{"formula": "an N vacancy with added F near the interface of SiO2 on the polar faces of Al0.25Ga0.75N", "case": "1.3 Å into the Al0.25Ga0.75N from interface 1, the metal face, (0001), of Al0.25Ga0.75N against SiO2", "xc": "HSE06 hybrid DFT", "remark": "one site in one model; this method missed its lab check", "isotropic Ga-69 hyperfine coupling constant of the atom with the largest spin density, charge state +1 [MHz]": 5194.1}
{"formula": "gas-phase dissociative electron attachment e⁻ + TeCl(OtBu) → Te(OtBu)⁻ + Cl", "xc": "CCSD(T)//ωB97X-D3(BJ)", "remark": "not checked against measurements", "thermochemical onset at 0 K [eV]": 0.86}
{"formula": "amorphous gallium zinc oxide with an atomic Ga:Zn ratio of 1:5", "case": "Ga atom (bonded to 5 O; to 4 O without the defect; 3.81 Å from the defect) at an O vacancy (charge +2; the missing O was bonded to 1 Ga and 2 Zn; nearest metals Zn at 1.8 Å, Zn at 1.8 Å, Ga at 2.9 Å, Zn at 3.1 Å and Zn at 3.5 Å)", "xc": "HSE06 on r2SCAN geometries", "remark": "such values missed their lab check; a learned potential made the glass; the sign means little, as η is near 1", "⁷¹Ga quadrupole coupling C_Q (eQV_zz/h) [MHz]": -12.0}
{"formula": "the 180° domain wall on (110) in polar orthorhombic (Pca21) ZrO2", "case": "a twin that exchanges a and b, by the operation (b,a,-c)", "xc": "HSE06 on r2SCAN+rVV10 geometries", "remark": "not checked against measurements", "computed bandgap energy (of a single domain, on the supercell's k-mesh) [eV]": 5.56, "computed bandgap energy (with the walls, on the supercell's k-mesh) [eV]": 5.39, "VBM energy measured from the VBM of a single domain [eV]": 0.13, "conduction band edge relative to a single domain's [eV]": -0.04}
{"formula": "transition state for the oxidative addition reaction IrH(CO)₃ + CH₃OH → IrH₂(CH₃O)(CO)₃ in the gas phase", "case": "along the singlet reaction coordinate", "xc": "ωB97X-D3(BJ)", "imaginary-mode wavenumber (magnitude) [cm-1]": 1416, "Σq_Hirshfeld (atoms of reactant 1) [e]": 0.11}
{"formula": "β-Si3N4(0001) with 6.0 Cl and 6.0 NH per nm²", "case": "etch step (*N)SiCl3 + HCl(g) → *NH + SiCl4(g) (HCl breaking the last Si-N back bond; once the site has reacted with 2 HCl), 1.50 nm² cell", "xc": "transition-state theory on HSE06-D3(BJ)//r2SCAN+rVV10 with a ωB97M-V cluster correction", "remark": "r2SCAN+rVV10 missed its lab check on barriers; includes the strain of a crowded layer", "log10 of the reaction rate per free site in s⁻¹ from the gas phase at 1 Torr and 25 °C": -19.7, "log10 of the reaction rate per free site in s⁻¹ from the gas phase at 1 Torr and 250 °C": -10.3, "log10 of the reaction rate per free site in s⁻¹ from the gas phase at 1 Torr and 600 °C": -5.2, "common logarithm of the rate coefficient in s⁻¹ for crossing the barrier from the adsorbed state at 25 °C": -13.4, "common logarithm of the rate coefficient in s⁻¹ for crossing the barrier from the adsorbed state at 250 °C": -3.1}
{"formula": "decomposition of surface-bound N₂O to surface-bound N₂ and O on Mo(110) with 2.7 coadsorbed CH₂CHCH₂ per nm²", "case": "A = 1.12 nm²", "xc": "harmonic transition-state theory on RPBE//rev-vdW-DF2", "log10(k_rev/s⁻¹) at 300 °C, per site at unit coverages": -13.9, "log10 of the reactive sticking coefficient at 300 °C, neglecting site blocking by the layer": 0.0}
{"formula": "disilicon dinitride oxide (Si₂N₂O)", "sg": "Cmc2₁", "case": "potassium interstitial, in the lowest-energy configuration along its migration path", "xc": "DFT (PBEsol)", "remark": "not checked against measurements", "ΔV_rel (q = +1, EF = EV) [Å^3]": 9.5, "relaxation volume of the defect with charge +1, electron chemical potential at the CBM [Å^3]": 19.9}